{"formula": "C2H8NO2P", "sg": "P2_1/c", "xc": "MACE-MPA-0+D3(BJ) (machine-learned potential)", "remark": "doubtful: it relaxed to a cell whose proportions differ from the given one's by over 8%", "ΔH_f [eV per atom]": -0.77}
{"formula": "La3Ni2N6", "sg": "I4/mmm", "xc": "AM05", "remark": "doubtful: it includes the strain energy of another functional's geometry", "ΔH_f [eV per atom]": -0.70}
{"formula": "Ga2BiO5", "sg": "C2/c", "xc": "MACE-MPA-0 (machine-learned potential)", "ΔH_f [eV per atom]": -1.59}
{"formula": "LaCo2Zn2", "sg": "I4/mmm", "xc": "HSE", "remark": "doubtful: a missing or small moment may come from starting with too little spin, or none", "ΔH_f [eV per atom]": 0.21}
{"formula": "MoPt2S6", "sg": "C2/m", "xc": "MS-PBEl", "remark": "doubtful: it includes the strain energy of another functional's geometry", "ΔH_f [eV per atom]": -0.25}
{"formula": "Sn2NiF6", "sg": "P-3", "case": "FM spin arrangement", "xc": "BEEF-vdW", "remark": "doubtful: it includes the strain energy of another functional's geometry", "ΔH_f [eV per atom]": -2.12}
{"formula": "CoPt4Ni3", "sg": "I4/mmm", "xc": "optPBE-vdW", "remark": "doubtful: it includes the strain energy of another functional's geometry", "ΔH_f [eV per atom]": -0.06}
{"formula": "SnGe3SSe3", "sg": "I4mm", "xc": "BLYP", "ΔH_f [eV per atom]": -0.24}
{"formula": "CsCdAlP2", "sg": "C2/m", "xc": "GGA-PBEsol", "ΔH_f [eV per atom]": -0.38}
{"formula": "CsIn5S8", "sg": "C2/m", "xc": "GGA-PBEsol", "ΔH_f [eV per atom]": -0.74}
{"formula": "C12H18Cd2Cl4N6S2", "sg": "P-1", "xc": "PET-OMAD-S+D3(BJ) (machine-learned potential)", "ΔH_f [eV per atom]": -0.27}
{"formula": "Hf3Zr3PdSb2", "sg": "P-62m", "xc": "TPSS", "remark": "doubtful: it includes the strain energy of another functional's geometry", "ΔH_f [eV per atom]": -0.63}
{"formula": "Ti13Fe3", "sg": "Amm2", "xc": "MACE-MPA-0 (machine-learned potential)", "remark": "doubtful: the cells may differ in a second way, such as a distortion that only some of them made, so their differences needn't come from the stated change", "ΔH_f [eV per atom]": -0.06}
{"formula": "CsSbCl6", "sg": "R-3m", "xc": "GGA-PBEsol", "ΔH_f [eV per atom]": -1.13}
{"formula": "IrCu", "sg": "Pm-3m", "xc": "PET-OMat-S (machine-learned potential)", "ΔH_f [eV per atom]": 0.31}
{"formula": "PtCoCu2Al6", "sg": "P3m1", "xc": "GGA-PBEsol", "ΔH_f [eV per atom]": -0.50}
{"formula": "K2ZnCl2Br2", "sg": "I4/mmm", "xc": "PET-OMat-S (machine-learned potential)", "ΔH_f [eV per atom]": -1.61}
{"formula": "WMo2NbO8", "sg": "P2/m", "xc": "DFT-LDA", "remark": "doubtful: it includes the strain energy of another functional's geometry", "ΔH_f [eV per atom]": -2.48}
{"formula": "VMnCo4Ga2", "sg": "R3m", "case": "R3m atomic arrangement with 75% mixed pairs", "xc": "GGA-PBEsol", "ΔH_f [eV per atom]": -0.27}
{"formula": "Mn3Cu5", "sg": "P2/m", "xc": "MACE-MPA-0 (machine-learned potential)", "ΔH_f [eV per atom]": 0.13}
{"formula": "Ti2OF5", "sg": "Imm2", "xc": "BEEF-vdW", "ΔH_f [eV per atom]": -3.42}
{"formula": "Hf3V2C4N", "sg": "R3m", "xc": "GGA-PBEsol", "ΔH_f [eV per atom]": -0.90}
{"formula": "Y4AsC2Se", "sg": "P2/m", "xc": "r²SCAN", "ΔH_f [eV per atom]": -1.19}
{"formula": "BaZnGa2Al", "sg": "I-4m2", "xc": "BLYP", "remark": "doubtful: it includes the strain energy of another functional's geometry", "ΔH_f [eV per atom]": -0.41}
{"formula": "Ca3ZrTi2O9", "sg": "P-3m1", "xc": "GGA-PBEsol", "ΔH_f [eV per atom]": -3.22}
{"formula": "WTeO6", "sg": "P-3", "xc": "GGA-PBEsol", "ΔH_f [eV per atom]": -1.56}
{"formula": "Ge3Sn4C3", "sg": "R3m", "xc": "PET-MAD-S 1.6 (machine-learned potential)", "ΔH_f [eV per atom]": 0.66}
{"formula": "Cd3Mg2Se5", "sg": "Imm2", "xc": "PET-OMAD-S (machine-learned potential)", "ΔH_f [eV per atom]": -0.82}
{"formula": "Ba2Pt4Sn3Bi", "sg": "P-4m2", "xc": "HSE", "ΔH_f [eV per atom]": -0.85}
{"formula": "Ti3MoRu2", "sg": "P4/mmm", "xc": "RPA@r2SCAN", "ΔH_f [eV per atom]": -0.51}
{"formula": "TiCo2Ni", "sg": "I-4m2", "xc": "RPA@PBEsol", "remark": "doubtful: it includes the strain energy of another functional's geometry", "ΔH_f [eV per atom]": -0.22}
{"formula": "LaPd2SbAs", "sg": "P4/nmm", "xc": "PET-OMat-S (machine-learned potential)", "ΔH_f [eV per atom]": -0.93}